Computed values

CuCr4S8 (F-43m) was studied in r2SCAN + SOC, where its net spin magnetization equals 0.48 T.
Within r2SCAN meta-GGA, Ni4Pd5 (Immm) is found to have an elastic shear modulus of 66.9 GPa, an elastic modulus of 178 GPa, a ν of 0.33, a D_calc of 10.7 g cm⁻³, a bulk modulus of 179 GPa and a universal anisotropy index (5G_V/GR + KV/KR − 6) of 1.1.
Within r2SCAN meta-GGA, Ba3Mg4Au4 (I-43m) is found to have a mean atomic volume of 28.3 Å^3/atom.
Within r2SCAN meta-GGA, TaRh5Ga4 (P4/mmm) is found to have a tantalum electric field gradient (Vzz) of 2.40 ×10²¹ V/m², a Ta quadrupolar asymmetry parameter ηQ of 0.00, a magnitude of the Ta quadrupole coupling constant of 184 MHz and a highest Ta NQR frequency of 39.3 MHz.
HfBr2Cl6 (C2/c) was studied in r2SCAN+rVV10, where its energy above the ground-state hull equals 41 meV per atom, its cohesive energy per atom equals 3.17 eV per atom, its D_calc equals 3.48 g cm⁻³ and its DFT+SOC formation energy equals -1.222 eV per atom.
RbLaPuCl6 (P-31c) was studied in r2SCAN+rVV10, where its formation energy per atom equals -2.48 eV per atom.
YPdGa2Al4 (P4/mmm) was studied in r2SCAN meta-GGA, where its formation energy per atom equals -0.59 eV per atom.
Within r2SCAN shifted to the HSE06 gap, BaSc2S4 (Cmcm) is found to have a calculated onset–gap separation (E_onset − E_gap) of 0.67 eV, a direct absorption edge (α = 10 μm⁻¹) of 3.40 eV, a linear absorption coefficient (direct transitions, 589 nm) of 0.00 per μm and an ideal solar cell efficiency for a 0.5 μm thick absorber with direct absorption only of 9.4 %.
Within r2SCAN meta-GGA, TiRh2Sn2 (Pmmn) is found to have a magnetic polarization J of 0.039 T and a spin polarization of the density of states at the Fermi level of -1 %.
Within r2SCAN meta-GGA, Ca2Pt2Ga (C2/c) is found to have a K0 of 84 GPa.
Within r2SCAN meta-GGA, Ce5CmN6 (C2/m) is found to have a per-atom curium 5f orbital population (occupied states) of 7.1, an occupied Cm 5f band center relative to the Fermi level of -2.88 eV, a per-atom electron population of the occupied N(2p) states of 3.9 and a normalized first moment of the occupied N 2p projected density of states about EF of -2.88 eV.
Within r2SCAN+U, Cs2MnV2O6Br2 (Cmm2) is found to have a Néel temperature of 32 K, a magnetic transition temperature from mean-field theory (MFT) of 80 K, a Weiss temperature θW of -84 K, an energy span of the magnon dispersion of 8.3 meV and a spin-wave velocity along the fastest direction of 5.4 km s⁻¹.
Within r2SCAN meta-GGA, Ba2Ga7Si (P-4m2) is found to have a bare conduction-electron plasma energy Ep of 4.92 eV, a smallest principal Drude plasma energy ħω_p of 1.79 eV, a lowest-energy plasmon of 12.14 eV, a plasmonic figure of merit −ε′/ε″ at 633 nm of 0.01, a solar absorptance of an opaque sample of 38 % and a luminous transmittance T_lum for a 10 nm thin film of 17 %.
Within r2SCAN meta-GGA, YAu8In2 (C2/m) is found to have an average atomic basin volume of yttrium from Bader analysis of 14.4 Å^3, an average atomic basin volume of gold from Bader analysis of 20.8 Å^3 and an average atomic basin volume of indium from Bader analysis of 17.0 Å^3.
Zn2Ga4Al3 (P3m1) was studied in r2SCAN meta-GGA, where its spectral extent of optical hyperbolicity equals 0.00 eV and its interband ε2 averaged over 800–2500 nm equals 101.
Within r2SCAN+U, Sr2La6Cu3IrO16 (C2/m) is found to have a VBM offset between the two spin channels of 0.24 eV and an E_CBM(opposite spin) − E_CBM of 0.97 eV.
LaYB12 (P4/mmm) was studied in r2SCAN meta-GGA, where its C11 equals 489 GPa, its C12 equals 25.9 GPa, its C13 equals 25.4 GPa, its C33 equals 489 GPa, its C44 equals 64.0 GPa and its C66 equals 70.2 GPa.
Within r2SCAN shifted to the HSE06 gap, Y2UO6 (Immm) is found to have a RI at 589 nm (along a) of 2.35, a n (E ∥ b, λ = 589 nm) of 2.33 and a real part of the refractive index for E ∥ c at 589 nm of 2.38.
In6Ga (C2/m) was studied in r2SCAN meta-GGA, where its spectral extent of optical hyperbolicity equals 0.00 eV and its interband ε2 averaged over 800–2500 nm equals 42.
Within HSE06 hybrid DFT, Fr5RbF6 (C2/m) is found to have a calculated smallest direct gap of 6.38 eV, a calculated band gap with SOC of 6.12 eV and a calculated minimum direct band gap with spin-orbit coupling of 6.24 eV.
ScHf2Pd3 (Imma) was studied in r2SCAN meta-GGA, where its wavelength of the dip in reflectivity equals 420 nm and its reflectance at the local minimum of the reflection spectrum equals 24 %.
Within r2SCAN+U+rVV10, RbCrSbCl6 (C2) is found to have a formation energy per atom of -1.38 eV per atom.
Within r2SCAN meta-GGA, V12PtSi3 (Pmmm) is found to have a calculated bandgap energy of 0.00 eV.
Within r2SCAN+rVV10, Au2PoS (Cm) is found to have a density of states at the Fermi level with spin-orbit coupling of 0.15 per eV per atom.
Au2O3 (Fdd2) was studied in r2SCAN meta-GGA, where its energy separation between the two highest valence bands equals 0.10 eV.
V5MoMn4 (P4/mmm) was studied in r2SCAN meta-GGA, where its max. atomic-sphere spin moment ms equals 2.71 μB.
Within r2SCAN+rVV10, C8H6CrO4 (P-1) is found to have a hole effective mass at 16° from [101] of 25 m_e.
TaSeS (R3m) was studied in r2SCAN+rVV10, where its elastic shear modulus equals 29.7 GPa, its elastic modulus equals 74.3 GPa, its ν equals 0.25, its D_calc equals 7.68 g cm⁻³, its bulk modulus equals 37.5 GPa and its universal anisotropy index (5G_V/GR + KV/KR − 6) equals 5.7.
Al2SiS (I-42d) was studied in r2SCAN meta-GGA, where its dE_g/dP equals -29.3 meV/GPa, its calculated hydrostatic deformation potential of the gap (dE_g/dlnV) equals 2.10 eV, its calculated direct band gap deformation potential ∂Eg,dir/∂ln V equals 0.93 eV and its bulk modulus equals 71.6 GPa.
Y4GaAl (C2/c) was studied in r2SCAN meta-GGA, where its formation energy per atom equals -0.36 eV per atom.
Within r2SCAN meta-GGA, YMgZn17 (R3m) is found to have a real dielectric function ε1(633 nm) of -8.1 and an imaginary part of the dielectric constant at a wavelength of 633 nm of 36.
NbNi9Ge2 (P4/mmm) was studied in r2SCAN meta-GGA, where its elastic shear modulus equals 96.6 GPa, its elastic modulus equals 253 GPa, its ν equals 0.31, its D_calc equals 9.32 g cm⁻³, its bulk modulus equals 218 GPa and its universal anisotropy index (5G_V/GR + KV/KR − 6) equals 0.29.